DFT results

According to HSE06 ΔSCF on r2SCAN+rVV10 geometries, a C atom (bonded to 2 H, C and Al; one of 3 alike) of intact adsorbed AlEt3 on α-cristobalite SiO₂(101) with 4.9 Q³ silanols/nm² (coverage = 0.61/nm2) (remark: its lab check passed, but had no case like this) has a C 1s binding energy (referenced to the vacuum level of the adsorbate-free surface, calibrated to one measured line) of 288.50 eV. According to r²SCAN, Cu substituting for Ir at the Σ5 (310)[001] symmetric tilt grain boundary in CsCl-type IrAl (substituting on the most open Ir site, one solute atom per 0.85 nm²) (remark: not checked against measurements) has an E_seg relative to a substitutional site in bulk IrAl (negative if bound) of 0.12 eV. According to LAK + Boltzmann transport with a constant mean free path, As₄MgRh₆ (space group P6̄m2) (r2SCAN lattice parameters and atomic positions) (remark: the same calculation in r2SCAN missed its lab check) has an initial slope dρ_H/dB of the ordinary Hall resistivity for B ∥ a at 295 K (negative if electron-like) of 1.15 ×10⁻¹⁰ m³/C, an initial slope dρ_H/dB of the ordinary Hall resistivity at 295 K for B ∥ c (negative if electron-like) of 8.44 ×10⁻¹⁰ m³/C and a direction-averaged ordinary low-field Hall coefficient RH at 295 K (negative for electrons) of 3.58 ×10⁻¹⁰ m³/C. According to LAK on r2SCAN geometries, an O atom (bonded to 2 Ga and 1 Zn at 1.83 to 2.01 Å) in amorphous InGaZnO4 of low density (4.75 g/cm³) (defect-free, quenched sample 6) (remark: such values missed their lab check; a learned potential made the glass) has a ¹⁷O QCC (C_Q) of 5.48 MHz. At the r2SCAN ΔSCF on r2SCAN+rVV10 geometries level, a surface Al atom (bonded to 5 O; 0.4 Å below the surface's top heavy atom; one of 10 alike) of clean (11̄02)-oriented α-Al₂O₃ surface shows a binding energy offset of the aluminum 2p3/2 photoemission peak from the substrate's own peak of 0.37 eV, an Al 2p3/2 BE shift from the substrate line (initial-state part only) of 0.13 eV and an Al 2p3/2 core-level shift from the substrate line (final-state part only) of 0.24 eV. At the rev-vdW-DF2 level, the band of the symmetric N-H stretch of NH2 bonded to Al (one mode per cell) at the reacting site after the step N-H* + Hf(NEtMe)4 → N-Hf(NEtMe)3* + HNEtMe on AlN(101̄0) fully covered with Al–NH₂ and N–H groups (one adsorbate per top-layer Al or N) (cell covering 0.9 square nanometres) (remark: not checked against measurements; the product may have lower forms) shows an infrared intensity per cell for polarization perpendicular to the surface of 5.7 km/mol. At the r²SCAN level, the 11 non-hydroxyl O atoms (those within 4 Å of the defect) at interstitial H (charge -1; as a hydroxyl; nearest metals In at 2.6 Å, In at 2.7 Å, In at 2.7 Å, In at 2.8 Å and In at 2.9 Å) in In₂O₃ (amorphous) (remark: not checked against measurements; a learned potential made the glass; it may ionize in a larger cell; metals trap two of the electrons, and in HSE06 such forms are almost never as stable as charge +1; without the cell's charged background, about 0.2 eV higher per unit of positive charge) shows an average O 1s XPS binding-energy shift (initial-state approximation, referenced to the same atoms without the defect) of -0.01 eV. At the HSE06 (partly with r2SCAN force constants) + T-matrix and Boltzmann transport level, an Y-on-Ga substitution in alpha-gallium(III) oxide (uncharged defects at 1E20/cm3, mean over crystal directions) (remark: the same calculation in r2SCAN missed its lab check) shows a lattice thermal conductivity at room temperature with a boundary scattering length of 20 nm of 5.31 W/(m K), a lattice thermal conductivity at room temperature with a boundary scattering length of 100 nm of 7.82 W/(m K) and a lattice thermal conductivity at room temperature with a boundary scattering length of 1000 nm of 11.2 W/(m K). At the r2SCAN-D4//ωB97X-D3(BJ) level, gaseous Si(nPr)Cl3 (name: trichloro(propyl)silane) (remark: this method's mean absolute error is over its lab check's limit) shows an adiabatic electron affinity EA_ad of 0.46 eV. At the HISS level, Sc on Ga's site next to a vacancy of Ga in wurtzite GaN (space group P63mc) (net spin 2 μB at charge -1 and 1 μB at charge -2) (remark: such barriers missed their lab check, and real ones can be far lower) shows a Marcus barrier for electron capture in charge state -1 of 0.41 eV and a non-radiative hole-capture barrier by Marcus theory, starting from charge state -2 of 0.81 eV. At the binary-encounter-Bethe (BEB) theory on Hartree-Fock orbitals with an ωB97M-V threshold level, gaseous GaMe(NH2) (name: amido(methyl)gallium) (remark: not checked against measurements) shows a total ionization cross section at an incident electron energy of 8 eV of 0.0831 Å², a total ionization cross section at an incident electron energy of 10 eV of 0.401 Å², a total ionization cross section at an incident electron energy of 12 eV of 0.886 Å², a total ionization cross section at an incident electron energy of 15 eV of 1.79 Å², a total ionization cross section at an incident electron energy of 20 eV of 3.70 Å² and a total ionization cross section at an incident electron energy of 30 eV of 6.27 Å². According to optB88-vdW//rev-vdW-DF2, CH₃N(C)CHCH on the Al/Co-terminated (110) surface of CoAl (remark: the same calculation in rev-vdW-DF2 missed its lab check; the program warned about an electronic state) has a ΔEf (vs. CH₄(g), NH₃(g), H₂(g)) of 3.87 eV.